Computed values

Compound & Method & Remark & Result \\
\hline
I-42d CuGaSe2(110) on F-43m AlAs(110) & r2SCAN+rVV10 & - & W_sep 1.51 J/m^2; distance between the closest film and substrate atoms 2.35 Å; interfacial dipole step Δ_dip 0.06 eV \\
GaN–a-Al0.5Si0.5O1.07N0.46 interface & r2SCAN & a learned potential made the glass & volumetric mass density of the gate dielectric 2.552 g cm⁻³; gate dielectric optical permittivity ε_opt 2.743 \\
monolayer SnS on 1T-TaSe2 & r2SCAN+rVV10 with HSE06 band edges & this method failed a lab check: a barrier's change between two contacts, against spectra & electron injection barrier 1.725 eV; hole injection barrier 0.413 eV \\
TaSb2(001) on a PtSn2(110) substrate & r2SCAN+rVV10 & - & W_sep 1.94 J/m^2; shortest nearest-neighbor distance across the interface 2.71 Å; contact potential difference (CPD) -0.68 eV \\
vertical WSi2N4/antimonene heterostructure of monolayers & r2SCAN+rVV10 & - & E_b 14.37 meV/Å^2; interlayer separation 3.671 Å; interfacial dipole shift -0.171 eV \\
ThTe(111) on an InSe(0001) (P63/mmc) substrate & r2SCAN+rVV10 & this method failed a lab check: work of separation & W_sep 2.29 J/m^2 \\
Pm-3m HoHg(110) on Pm-3m HoTl(110) & r2SCAN+rVV10 & - & W_sep 2.26 J/m^2; shortest nearest-neighbor distance across the interface 3.17 Å; contact potential difference (CPD) 0.02 eV \\
Ni(111)/GaN(10−10) (wurtzite structure) & r2SCAN+rVV10 & - & interface spacing 1.92 Å \\
Ru(0001)/ScPO4(100) (zircon structure) & r2SCAN+rVV10 with HSE06 band edges & - & electron injection barrier 2.40 eV \\
Nb2C(100) on a ZnO(10-10) substrate & r2SCAN+rVV10 & this method failed a lab check: work of separation & W_sep 3.21 J/m^2 \\
ScGe(010)/BeO2H2(011) & r2SCAN+rVV10 with HSE06 band edges & this method failed a lab check: a barrier's change between two metals on one substrate & electron injection barrier 1.59 eV; hole injection barrier 6.01 eV \\
Cu(001)/SrSnO3(001) (orthorhombic perovskite structure) & r2SCAN+rVV10 & - & interface spacing 1.49 Å \\